According to r2SCAN+U, CrPrTeO₆ [P3̄1c] (at 600 K) has a third-order anharmonic force in classically sampled thermal configurations as a percent of the harmonic force of 19, a four-phonon scattering as a percentage of all scattering of heat-carrying phonons of 8 and a tunnelling contribution as a percentage of thermal conductivity of 12.
According to r2SCAN meta-GGA, Pd₂₅Ge₉ [P3̄] (at 300 K) has a third-order anharmonic force in classically sampled thermal configurations as a percent of the harmonic force of 22, a four-phonon scattering as a percentage of all scattering of heat-carrying phonons of 10 and a tunnelling contribution as a percentage of thermal conductivity of 63.
According to r2SCAN+rVV10, ZnYCsTe₃ [Cmcm] (at 300 K) has a third-order anharmonic force in classically sampled thermal configurations as a percent of the harmonic force of 22, a four-phonon scattering as a percentage of all scattering of heat-carrying phonons of 11 and a tunnelling contribution as a percentage of thermal conductivity of 8.
According to r2SCAN+U, PtNiO₃ [R3̄] (at 300 K) has a third-order anharmonic force in classically sampled thermal configurations as a percent of the harmonic force of 12, a four-phonon scattering as a percentage of all scattering of heat-carrying phonons of 5 and a tunnelling contribution as a percentage of thermal conductivity of 1.
At the r2SCAN meta-GGA level, FeCu₂SiS₄ [I4̄2m] (at 300 K) shows a third-order anharmonic force in classically sampled thermal configurations as a percent of the harmonic force of 20, a four-phonon scattering as a percentage of all scattering of heat-carrying phonons of 14 and a tunnelling contribution as a percentage of thermal conductivity of 2.
At the r2SCAN+rVV10 level, ZnHoCsSe₃ [Cmcm] (at 600 K) shows a third-order anharmonic force in classically sampled thermal configurations as a percent of the harmonic force of 29, a four-phonon scattering as a percentage of all scattering of heat-carrying phonons of 22 and a tunnelling contribution as a percentage of thermal conductivity of 14.
At the r2SCAN+U level, Ru₂CoBa₃O₉ [Cmcm] (at 600 K) shows a third-order anharmonic force in classically sampled thermal configurations as a percent of the harmonic force of 25, a four-phonon scattering as a percentage of all scattering of heat-carrying phonons of 15 and a tunnelling contribution as a percentage of thermal conductivity of 26.
At the r2SCAN meta-GGA level, HfNF [P2₁/c] (at 300 K) shows a third-order anharmonic force in classically sampled thermal configurations as a percent of the harmonic force of 12, a four-phonon scattering as a percentage of all scattering of heat-carrying phonons of 9 and a tunnelling contribution as a percentage of thermal conductivity of 7.
According to r2SCAN meta-GGA, TiS [P63/mmc] (at 600 K) has a third-order anharmonic force in classically sampled thermal configurations as a percent of the harmonic force of 22, a four-phonon scattering as a percentage of all scattering of heat-carrying phonons of 10 and a tunnelling contribution as a percentage of thermal conductivity of 2.
At the r2SCAN meta-GGA level, MgSi2B12 [Pnma] (at 600 K) shows a third-order anharmonic force in classically sampled thermal configurations as a percent of the harmonic force of 17, a four-phonon scattering as a percentage of all scattering of heat-carrying phonons of 7 and a tunnelling contribution as a percentage of thermal conductivity of 8.
According to r2SCAN+rVV10, Ge2Te3 [P-31m] (at 300 K) has a third-order anharmonic force in classically sampled thermal configurations as a percent of the harmonic force of 21, a four-phonon scattering as a percentage of all scattering of heat-carrying phonons of 6 and a tunnelling contribution as a percentage of thermal conductivity of 6.
At the r2SCAN meta-GGA level, La₂PN [P2/c] (at 600 K) shows a third-order anharmonic force in classically sampled thermal configurations as a percent of the harmonic force of 22, a four-phonon scattering as a percentage of all scattering of heat-carrying phonons of 6 and a tunnelling contribution as a percentage of thermal conductivity of 16.
At the r2SCAN meta-GGA level, c-BAs (at 300 K) shows a third-order anharmonic force in classically sampled thermal configurations as a percent of the harmonic force of 11, a four-phonon scattering as a percentage of all scattering of heat-carrying phonons of 24 and a tunnelling contribution as a percentage of thermal conductivity of 0.00.
According to r2SCAN+U, NiTeO4 [P21/c] (at 600 K) has a third-order anharmonic force in classically sampled thermal configurations as a percent of the harmonic force of 18, a four-phonon scattering as a percentage of all scattering of heat-carrying phonons of 8 and a tunnelling contribution as a percentage of thermal conductivity of 4.
According to r2SCAN meta-GGA, GaNaO₂ [R3̄m] (at 300 K) has a third-order anharmonic force in classically sampled thermal configurations as a percent of the harmonic force of 16, a four-phonon scattering as a percentage of all scattering of heat-carrying phonons of 5 and a tunnelling contribution as a percentage of thermal conductivity of 2.
According to r2SCAN meta-GGA, MgInCr4Se8 [F-43m] (at 300 K) has a third-order anharmonic force in classically sampled thermal configurations as a percent of the harmonic force of 19, a four-phonon scattering as a percentage of all scattering of heat-carrying phonons of 5 and a tunnelling contribution as a percentage of thermal conductivity of 3.
According to r2SCAN+U, delafossite PdCoO₂ (at 600 K) has a third-order anharmonic force in classically sampled thermal configurations as a percent of the harmonic force of 17, a four-phonon scattering as a percentage of all scattering of heat-carrying phonons of 14 and a tunnelling contribution as a percentage of thermal conductivity of 0.00.
At the r2SCAN meta-GGA level, CoYB₂ [Pnma] (at 600 K) shows a third-order anharmonic force in classically sampled thermal configurations as a percent of the harmonic force of 19, a four-phonon scattering as a percentage of all scattering of heat-carrying phonons of 6 and a tunnelling contribution as a percentage of thermal conductivity of 2.
At the r2SCAN+rVV10 level, Zn2GaCr3Te8 [R-3m] (at 300 K) shows a third-order anharmonic force in classically sampled thermal configurations as a percent of the harmonic force of 19, a four-phonon scattering as a percentage of all scattering of heat-carrying phonons of 7 and a tunnelling contribution as a percentage of thermal conductivity of 2.
According to r2SCAN+rVV10, BaGeS₂ [P2₁/c] (at 300 K) has a third-order anharmonic force in classically sampled thermal configurations as a percent of the harmonic force of 20, a four-phonon scattering as a percentage of all scattering of heat-carrying phonons of 13 and a tunnelling contribution as a percentage of thermal conductivity of 14.
At the r2SCAN meta-GGA level, karrooite (Ti₂MgO₅) (at 600 K) shows a third-order anharmonic force in classically sampled thermal configurations as a percent of the harmonic force of 19, a four-phonon scattering as a percentage of all scattering of heat-carrying phonons of 14 and a tunnelling contribution as a percentage of thermal conductivity of 21.
At the r2SCAN meta-GGA level, Cd₂MgS₃ [Cmc2₁] (at 300 K) shows a third-order anharmonic force in classically sampled thermal configurations as a percent of the harmonic force of 24, a four-phonon scattering as a percentage of all scattering of heat-carrying phonons of 17 and a tunnelling contribution as a percentage of thermal conductivity of 1.
According to r2SCAN meta-GGA, ordered Mg₀.₇₅Zn₀.₂₅S [P4̄3m] (at 600 K) has a third-order anharmonic force in classically sampled thermal configurations as a percent of the harmonic force of 29, a four-phonon scattering as a percentage of all scattering of heat-carrying phonons of 17 and a tunnelling contribution as a percentage of thermal conductivity of 4.
At the r2SCAN meta-GGA level, Bi₂TbO₄Br [P4/mmm] (at 600 K) shows a third-order anharmonic force in classically sampled thermal configurations as a percent of the harmonic force of 21, a four-phonon scattering as a percentage of all scattering of heat-carrying phonons of 17 and a tunnelling contribution as a percentage of thermal conductivity of 9.